compound  space group  case  functional  result
BaCu  No. 166  (11-20) surface, slab thickness = 4.4 Å  PBEsol  density of states within about 0.2 eV of the Fermi energy 0.579 states/eV per atom
HoNi2B2C  I4/mmm  -  HSE06  density of states within about 0.2 eV of the Fermi energy 0.290 states/eV per atom; spin polarisation of the electronic states near the Fermi level 21.01 %; maximum atom-resolved spin moment 3.999 Bohr magnetons
AsNi2Se2  No. 194  -  r2SCAN  density of states within about 0.2 eV of the Fermi energy 0.450 states/eV per atom
Al5Ni4Ru  No. 123  (110) surface, slab thickness = 6.2 Å  r2SCAN  density of states within about 0.2 eV of the Fermi energy 0.497 states/eV per atom